Simulation summary

compound; case; theory; remark; result
amorphous In-Ga oxide (In:Ga = 3:1); "O atom (neighbours Ga at 1.86 Å (which has 5 O), Ga at 1.87 Å (5 O), In at 2.18 Å (5 O); 3.97 Å from the defect) at interstitial H (charge -1; as H on metal; nearest metals In at 1.8 Å, In at 1.9 Å, Ga at 2.8 Å, In at 3.1 Å and In at 3.4 Å)"; HSE06 on r²SCAN geometries; "such values missed their lab check; a learned potential made the glass; usually not the lowest form at this charge"; "quadrupole coupling C_Q of ¹⁷O 5.71 MHz; field-gradient asymmetry η 0.33"
a-GaZnO (Ga:Zn = 2:1); "O atom (bonded to 2 Ga and 1 Zn; 3.33 Å from the defect) at interstitial H (charge +1; as a hydroxyl; nearest metals Ga at 2.3 Å, Ga at 2.6 Å, Ga at 2.7 Å, Ga at 3.1 Å and Ga at 3.3 Å)"; HSE06 on r²SCAN geometries; "such values missed their lab check; a learned potential made the glass; includes a lasting rearrangement of the glass"; quadrupole coupling C_Q of ¹⁷O 6.19 MHz
a-InGaO (In:Ga = 1:2); "O atom (bonded to 1 In and 2 Ga; 3.04 Å from the defect) at an O vacancy holding one H (charge +1; as H on metal; the missing O was bonded to 2 In and 1 Ga; nearest metals Ga at 1.9 Å, In at 2.7 Å, Ga at 3.0 Å, Ga at 3.2 Å and In at 3.2 Å)"; HSE06 on r²SCAN geometries; "such values missed their lab check; a learned potential made the glass"; quadrupole coupling C_Q of ¹⁷O 5.98 MHz
a-InGaO (In:Ga = 1:1); "O atom (bonded to 1 In and 2 Ga; 3.56 Å from the defect) at an O vacancy (charge 0; the missing O was bonded to 1 In and 2 Ga; nearest metals Ga at 1.5 Å, In at 1.6 Å, Ga at 2.6 Å, Ga at 3.3 Å and In at 3.4 Å)"; LAK on r²SCAN geometries; "such values missed their lab check; a learned potential made the glass"; quadrupole coupling C_Q of ¹⁷O 4.90 MHz
a-InZnO (In:Zn = 1:2); O atom (bonded to 1 In and 3 Zn at 1.90 to 2.20 Å), pristine structure from quench run 5; r²SCAN with semicore states; "such values missed their lab check; a learned potential made the glass; the sign means little, as η is near 1"; quadrupole coupling C_Q of ¹⁷O 1.88 MHz
a-InZnO (In:Zn = 2:1); "O atom (bonded to 1 In and 3 Zn; 2.60 Å from the defect) at interstitial H (charge -1; as H on metal; nearest metals Zn at 2.0 Å, In at 2.0 Å, Zn at 2.0 Å, Zn at 2.3 Å and Zn at 3.1 Å)"; HSE06 on r²SCAN geometries; "such values missed their lab check; a learned potential made the glass; it may ionize in a larger cell; usually not the lowest form at this charge"; quadrupole coupling C_Q of ¹⁷O 2.72 MHz
a-GaZnO (Ga:Zn = 1:2); "O atom (bonded to 1 Ga and 2 Zn; 3.30 Å from the defect) at an O vacancy (charge +2; the missing O was bonded to 4 Zn; nearest metals Zn at 2.2 Å, Zn at 2.6 Å, Zn at 2.8 Å, Ga at 3.1 Å and Zn at 3.3 Å)"; LAK on r²SCAN geometries; "such values missed their lab check; a learned potential made the glass; includes a lasting rearrangement of the glass"; quadrupole coupling C_Q of ¹⁷O 4.02 MHz
amorphous In-Ga-Zn oxide (In:Ga:Zn = 3:2:1); "O atom (bonded to 2 In and 1 Ga; 3.64 Å from the defect) at interstitial H (charge +1; as a hydroxyl; nearest metals Zn at 2.3 Å, In at 2.4 Å, In at 2.6 Å, In at 2.7 Å and In at 3.5 Å)"; HSE06 on r²SCAN geometries; "such values missed their lab check; a learned potential made the glass"; quadrupole coupling C_Q of ¹⁷O 6.04 MHz
amorphous 1:4:1 indium-gallium-zinc oxide; O atom (bonded to 3 Ga at 1.87 to 2.02 Å), pristine structure from quench run 5; LAK on r²SCAN geometries; "such values missed their lab check; a learned potential made the glass"; quadrupole coupling C_Q of ¹⁷O 4.76 MHz
a-InGaO (In:Ga = 1:5); "O atom (bonded to 1 In and 2 Ga; 2.38 Å from the defect) at an O vacancy holding one H (charge -1; as H on metal; the missing O was bonded to 3 Ga; nearest metals Ga at 1.6 Å, Ga at 1.8 Å, Ga at 2.5 Å, Ga at 3.4 Å and Ga at 3.6 Å)"; r2SCAN meta-GGA; "such values missed their lab check; a learned potential made the glass; metals trap two of the electrons, and in HSE06 such forms are almost never as stable as charge +1; the sign means little, as η is near 1"; "quadrupole coupling C_Q of ¹⁷O 4.63 MHz; field-gradient asymmetry η 0.91"
amorphous 5:1:3 indium-gallium-zinc oxide; "O atom (bonded to 3 In and 1 Zn; 3.05 Å from the defect) at interstitial H (charge -1; as a hydroxyl; nearest metals Zn at 2.4 Å, Zn at 2.5 Å, In at 2.7 Å, In at 3.0 Å and Zn at 3.1 Å)"; LAK on r²SCAN geometries; "such values missed their lab check; a learned potential made the glass; it may ionize in a larger cell; metals trap two of the electrons, and in HSE06 such forms are almost never as stable as charge +1; the sign means little, as η is near 1"; quadrupole coupling C_Q of ¹⁷O 2.00 MHz
a-InZnO (In:Zn = 1:5); "O atom (bonded to 4 Zn; 2.97 Å from the defect) at an O vacancy holding one H (charge +1; as H on metal; the missing O was bonded to 4 Zn; nearest metals Zn at 1.9 Å, Zn at 2.0 Å, Zn at 2.1 Å, Zn at 3.1 Å and Zn at 3.1 Å)"; LAK on r²SCAN geometries; "such values missed their lab check; a learned potential made the glass; the sign means little, as η is near 1"; quadrupole coupling C_Q of ¹⁷O 2.21 MHz